{"formula": "diamond cubic silicon", "sg": "Fd-3m, No. 227", "case": "complex formed by substitutional arsenic and carbon at an interstitial site, charge -1, Cs symmetry, local vibrational mode: the highest of 2", "xc": "r2SCAN", "harmonic wavenumber [cm-1]": 968, "harmonic wavenumber (64-site cell, one k-point) [cm-1]": 981, "harmonic wavenumber (¹³C in place of ¹²C at the defect's C) [cm-1]": 936}